DFT results

bare ruthenium(0001), RuO4 adsorbed on a full inhibitor layer of pyridine (bound by pyridine → pyridine*; 2.5 per nm²), 1.57 nm² supercell by r2SCAN+rVV10 -> shortest O–Ru distance between the molecule and the surface (O in the molecule, Ru in the surface) 2.00 Å, height of the precursor's Ru relative to the undisturbed layer's topmost non-H atom 1.1 Å, Bader charge of the adsorbate -1.33 e
freestanding Hf0.5Zr0.5O2 membrane with (101) faces and 8 cation layers, derived from the polar oIII polymorph (Pca2_1), polar axis c, Hf and Zr in alternate planes, at -1.5% biaxial strain, with 1 × (OH⁻ added on the positive face and H⁺ added on the negative face) per 36 Å² cell by HSE06 on r2SCAN+rVV10 geometries (remark: not checked against measurements; sensitive to the arrangement of H; the k-mesh can miss a band edge) -> electron affinity (EA) based on the bulk conduction band edge, on the face with positive polarisation charge 1.32 eV, bulk-referenced electron affinity (negative polarization face) 1.22 eV
amorphous InGaZnO4 cooled from the melt at 270 K/ps, O atom (bonded to 1 Ga and 3 Zn; 2.93 Å from the defect) at an O vacancy (charge 0; the missing O was bonded to 2 Ga and 1 Zn; nearest metals Zn at 1.6 Å, Ga at 1.8 Å, Ga at 1.8 Å, Zn at 3.2 Å and In at 3.4 Å) by r2SCAN meta-GGA (remark: not checked against measurements; a learned potential made the glass; with the core hole its sign may differ) -> initial-state chemical shift of the O 1s binding energy from its mean in the defect-free film -0.14 eV, defect-induced initial-state shift in the O 1s binding energy of the same atom 0.15 eV
an interstitial N2 molecule in amorphous In-Zn oxide (In:Zn = 2:1), at a site beside a void where it rests at charge 0 as an N2 molecule, with N bonded to Zn at 2.14 Å, and N bonded to Zn at 2.24 Å, Fermi level at the conduction band minimum, against N2 gas by HSE06 (relaxed in HSE06) (remark: a learned potential made the glass; not checked against measurements; without dispersion; one site in one model) -> energy of formation for charge state 0 1.75 eV
homogeneous gas-phase protolytic reaction between ZrCl4 and N2H4 producing Zr(NH2NH)Cl3 and HCl by transition-state theory with Eckart tunneling on CCSD(T)//ωB97X-D3(BJ) (remark: the same calculation in ωB97M-V missed its lab check on rates; its basis overbinds saddles with such heavy atoms, so the barrier is probably too low) -> log₁₀ of the second-order rate constant (cm³ molecule⁻¹ s⁻¹) in the infinite-pressure limit at 100 °C -15.4, log₁₀ of the second-order rate constant (cm³ molecule⁻¹ s⁻¹) in the infinite-pressure limit at 200 °C -14.9, log₁₀ of the second-order rate constant (cm³ molecule⁻¹ s⁻¹) in the infinite-pressure limit at 300 °C -14.6, log₁₀ of the second-order rate constant (cm³ molecule⁻¹ s⁻¹) in the infinite-pressure limit at 400 °C -14.3
AlCl3 on 1 ML H-capped Ge(111) (one H atop each top Ge), 0.80 intact molecules per nm² by RPBE-D3//r2SCAN+rVV10 (remark: not checked against measurements; counts from the monomer, though the vapour can be largely dimers) -> adsorption energy, defined as E(adsorbate/surface) − E(surface) − E(free adsorbate) -0.73 eV
cyclo[CCHCHCHCHCH] surface species on iridium (211) by RPBE//rev-vdW-DF2 (remark: the same calculation in rev-vdW-DF2 missed its lab check) -> formation energy referenced to gas-phase CH4 and H2 7.02 eV
wurtzite ZnO (P63mc), Mn on Zn's site, charge +2, spin 3/2, about Cs symmetry, nucleus: O with 1 Mn at 1.77 Å and 3 Zn at 2.13 to 2.14 Å, 1.77 Å from the atom with the most spin by r2SCAN on HSE06 geometries (remark: in a test radical the isotropic part was over 25% off the all-electron value) -> Fermi contact hyperfine coupling a_iso of ¹⁷O -4.48 MHz, ¹⁷O dipolar hyperfine coupling T (A∥ = a_iso + 2T) 5.87 MHz
gas-phase dissociative electron attachment e⁻ + TiCpF → TiF + Cp⁻ by PBE0-D3(BJ)//ωB97X-D3(BJ) (remark: not checked against measurements) -> thermochemical threshold at 0 K 2.60 eV
SiH3(NMe2) adsorbed on chlorinated rutile TiO2(110), with 2.6 terminal Cl and 2.6 bridging Cl per nm², coverage 0.87 per nm², intact by rev-vdW-DF2//r2SCAN+rVV10 (remark: not checked against measurements; depends on the slab's thickness; at best metastable, as a reacted form is lower in r2SCAN+rVV10) -> adsorption energy, defined as E(adsorbate/surface) − E(surface) − E(free adsorbate) -0.83 eV
In single atom on defective free-standing 1H-MoTe2 monolayer with one missing Mo atom, adatom at its adsorption site, supercell with 62 sheet atoms by r2SCAN+rVV10 -> highest occupied eigenvalue aligned to the electrostatic vacuum potential on the atom's side -4.66 eV, LUMO level, with the atom-side vacuum level as zero -4.29 eV
amorphous Ga-Zn-O with Ga:Zn = 1:2, Zn atom (bonded to 4 O at 1.92 to 2.04 Å), defect-free, melt-quenched sample 2 by r2SCAN meta-GGA (remark: such values missed their lab check; a learned potential made the glass) -> electric quadrupole interaction constant C_Q(⁶⁷Zn) 18.9 MHz, ηQ 0.56